Computed values

Within DFT (LDA), V$_{O}$ (q = 0) (site 1 of 4) in LaNbO$_{4}$ [P2$_{1}$] (24 atoms per supercell, pure elements as reference) (remark: doubtful: it includes the strain energy of another functional's geometry) is found to have a formation enthalpy of 6.08 eV. CuAgBiO$_{3}$ [Pc] was studied in SevenNet-0 (machine-learned potential), where its Debye temperature from elastic constants equals 203.7 K.